Simulation summary

Task: estimate the r²SCAN+rVV10 result for amorphous SiB6C11N2 (2.937 g/cc) (remark: a learned potential made the glass).
Answer: modulus of elasticity 446 GPa, ⟨CN⟩ 3.81, mean nearest-neighbour bond distance 1.601 Å, E_form 0.242 eV per atom and pressure (p) 9.5 GPa

Q: What does r²SCAN give for amorphous Si-Y-Al-O (cation ratio Si:Y:Al = 65:27:8) (remark: a learned potential made the glass)?
A: The static dielectric constant ε_0 is 7.43.

Q: What does r²SCAN+rVV10 give for amorphous Si19.6Al17.4O58.6N4.4 (remark: a learned potential made the glass)?
A: The material density is 2.673 g/cm³, the modulus of elasticity is 108 GPa, the average cation CN is 4.16, the mean nearest-neighbour bond distance is 1.715 Å and the E_form is -2.89 eV per atom.

Task: estimate the r²SCAN with HSE06's shift result for amorphous Si27.2Al11.7O39.8N21.4 (remark: a learned potential made the glass).
Answer: calculated optical band gap (Tauc) 5.52 eV and refractive index at 633 nm 1.737

Q: What does r²SCAN with HSE06's shift give for amorphous (Si0.79Ge0.21)O2 (remark: a learned potential made the glass)?
A: The calculated optical band gap (Tauc) is 5.97 eV and the refractive index at 633 nm is 1.503.

Q: What does r²SCAN give for amorphous Co57B34Nb9 (remark: a learned potential made the glass)?
A: The material density is 7.981 g/cm³, the ⟨CN⟩ is 11.7, the mean nearest-neighbour bond distance is 2.368 Å and the E_form is -0.0960 eV per atom.

Q: What does r²SCAN with HSE06's shift give for amorphous B-Si-O (cation ratio B:Si = 59:41) (remark: a learned potential made the glass)?
A: The calculated optical band gap (Tauc) is 7.88 eV and the refractive index at 633 nm is 1.459.

Q: What does r²SCAN with HSE06's shift give for amorphous Hf32.7Zr5.8O30.8N30.8 (remark: a learned potential made the glass)?
A: The calculated optical band gap (Tauc) is 3.11 eV and the refractive index at 633 nm is 2.511.

Q: What does r²SCAN with HSE06's shift give for amorphous gallium-antimony-tellurium (21 at.% Ga, 39 at.% Sb and 40 at.% Te) (remark: a learned potential made the glass)?
A: The refractive index at 1550 nm is 4.552.

Q: What does r²SCAN give for amorphous Si80Al20 oxide (remark: a learned potential made the glass)?
A: The calculated electronic gap counting tail states is 4.98 eV.

Task: estimate the r²SCAN with HSE06's shift result for amorphous Si64B36 oxynitride with 26% N (remark: a learned potential made the glass).
Answer: calculated optical band gap (Tauc) 5.84 eV and refractive index at 633 nm 1.574

Task: estimate the r²SCAN result for Fe6Co3B glass (remark: a learned potential made the glass).
Answer: material density 7.825 g/cm³, ⟨CN⟩ 12.5, mean nearest-neighbour bond distance 2.518 Å and E_form 0.0528 eV per atom

Task: estimate the r²SCAN with HSE06's shift result for amorphous (Ti0.51Ge0.49)O2 (remark: a learned potential made the glass).
Answer: calculated optical band gap (Tauc) 4.41 eV and refractive index at 633 nm 2.018

Q: What does r²SCAN with HSE06's shift give for amorphous Al-doped HfO2 (5 cation % Al) (remark: a learned potential made the glass)?
A: The calculated optical band gap (Tauc) is 5.55 eV and the refractive index at 633 nm is 2.076.

Q: What does a learned potential give for amorphous Ge30As27Te35.3Se7.7?
A: The mass density ρ_m is 5.015 g/cm³, the total atom concentration is 32.44 atoms/nm³ and the ⟨r⟩ is 2.933.

Q: What does a learned potential give for amorphous Si48.5Al40.5La11 oxide?
A: The mass density ρ_m is 2.950 g/cm³, the total atom concentration is 71.93 atoms/nm³ and the average cation coordination is 4.43.